[DFT-r2SCAN] cubic CsI (221) surface: surface energy γ = 0.16 J/m^2
[r2SCAN+rVV10] cubic Cs₆CdBr₆Cl₂ (410) surface in Fm3̄m, no. 225: surface energy γ = 0.18 J/m^2
[DFT-r2SCAN] rhombohedral CoPd₃S (022̄1) surface in R3̄c, no. 167 (remark: perhaps lowered by a distortion): surface energy γ = 1.03 J/m^2
[DFT-r2SCAN] tetragonal Co₃NiPt₅ (109) surface in I4mm, no. 107: surface energy γ = 1.78 J/m^2
[r2SCAN+rVV10] orthorhombic BaZrSe₃ (121) surface in Pnma, no. 62: surface energy γ = 0.67 J/m^2
[DFT-r2SCAN] monoclinic Fe₂Ru₂CuGa₇ (100) surface in C2, no. 5: surface energy γ = 1.24 J/m^2
[r2SCAN+rVV10] monoclinic Ag₂Al₂Te₃S (101) surface in C2, no. 5: surface energy γ = 0.47 J/m^2
[DFT-r2SCAN] orthorhombic Er₃Ni₄Ge₄ (015) surface in Immm, no. 71, spin polarization neglected: surface energy γ = 1.45 J/m^2
[DFT-r2SCAN] rhombohedral Sc₂Te₃ (0001) surface in R3̄c, no. 167: surface energy γ = 0.04 J/m^2
[r2SCAN+U] orthorhombic Ni₃MnFe₂O₈ (110) surface in Imma, no. 74: surface energy γ = 1.68 J/m^2
[DFT-r2SCAN] cubic Ba₂₁Bi₈Br₁₈ (210) surface in Fm3̄m, no. 225 (remark: may be polar): surface energy γ = 0.33 J/m^2
[DFT-r2SCAN] orthorhombic Cs₃AgI₂ (101) surface in Cmcm, no. 63: surface energy γ = 0.10 J/m^2
[DFT-r2SCAN] hexagonal Cr5Si3 in P63/mcm, (10-12) surface: surface energy γ = 1.94 J/m^2
[DFT-r2SCAN] orthorhombic AlMoSiO₅ (001) surface in Pmc2₁, no. 26: surface energy γ = 0.99 J/m^2
[DFT-r2SCAN] LuYCo2C2 in P42/mcm, (001) surface: surface energy γ = 1.96 J/m^2
[DFT-r2SCAN] Pt2Cd2In3 in Cmc21, (061) surface: surface energy γ = 0.77 J/m^2
[DFT-r2SCAN] rhombohedral LiSiBO₄ (011̄2) surface in R3, no. 146: surface energy γ = 1.27 J/m^2
[DFT-r2SCAN] ZrMoO5 in C2/c, (11-1) surface: surface energy γ = 0.57 J/m^2
[DFT-r2SCAN] hexagonal ScTiFe₃Si (101̄0) surface in P6₃mc, no. 186: surface energy γ = 2.30 J/m^2
[DFT-r2SCAN] tetragonal Cu₂OsRe₃S₈ (100) surface in I4̄2m, no. 121: surface energy γ = 0.52 J/m^2
[DFT-r2SCAN] monoclinic Pb₃Os₂O₈ (010) surface in P2/m, no. 10 (remark: may be polar): surface energy γ = 0.44 J/m^2
[DFT-r2SCAN] Rb3K11(Se3)(PO4)4 in P1, (10-1) surface: surface energy γ = 0.26 J/m^2
[r2SCAN+U] LiNbO3-type MnSnO₃ (112̄3) surface: surface energy γ = 1.19 J/m^2
[DFT-PBEsol] tetragonal Ba₄TiTa₃O₁₂ (110) surface in P4/mmm, no. 123: surface energy γ = 1.38 J/m^2
[DFT-r2SCAN] LiB2C5N in Amm2, (100) surface: surface energy γ = 0.06 J/m^2
[DFT-r2SCAN] orthorhombic ordered Mg₀.₅Zn₀.₅Te (210) surface in Pna2₁, no. 33: surface energy γ = 0.30 J/m^2
[DFT-r2SCAN] WRe3C2 in P-6m2, (10-11) surface: surface energy γ = 3.76 J/m^2
[DFT-r2SCAN] monoclinic BiCr₂O₅ (021) surface in P2₁/c, no. 14 (remark: may be polar): surface energy γ = 1.13 J/m^2
[DFT-r2SCAN] tetragonal RaCdO₂ (112) surface in I4/mcm, no. 140: surface energy γ = 0.50 J/m^2
[DFT-r2SCAN] rhombohedral Cs₃TlI₄ (0001) surface in R3̄m, no. 166: surface energy γ = 0.14 J/m^2
[DFT-r2SCAN] tetragonal B₂S (211) surface in I4₁/amd, no. 141: surface energy γ = 1.64 J/m^2
[r2SCAN+rVV10] hexagonal Mo₂Mn₃Si (101̄1) surface in P6₃/mmc, no. 194: surface energy γ = 2.75 J/m^2